## Ge3LiZn (#26), temperature: 800, phases: both
r²SCAN results
remark: with its light atoms made heavier
atomic diffusivity D_avg (melt, 800 K, AIMD): 1.3 10⁻⁵ cm²/s